r2SCAN gives CN2Nb3 (P-6m2) a density of states within about 0.4 eV of the Fermi energy of 0.372 states/eV per atom. revPBE gives a thin film exposing the (11-20) face of AsP (thickness ~9 Å, Si replacing the outermost As atoms) a density of states within about 0.2 eV of the Fermi energy of 0.523 states/eV per atom. PET-OMat-S (machine-learned potential) predicts that the V_Zn× defect in zinc germanium phosphide (ZnGeP2) (P-4m2) (32-atom supercell, referenced to the pure elements) has an E_form of 2.57 eV. r2SCAN gives the (001) surface of AgO4I (I41/a) (11.7 Å film) an electron affinity of 6.69 eV.